Calculated properties

With PW91, we obtain for the (110) face of TiMg intermetallic (space group Pm-3m) (film thickness 9.4 Å) a density of states within about 0.2 eV of the Fermi level of 1.384 states/eV per atom.

With PBE, we obtain for TiAl3-type TaPd3 a density of states within about 0.2 eV of the Fermi level of 0.376 states/eV per atom and a mean Fermi velocity of 5.154 10⁵ m/s.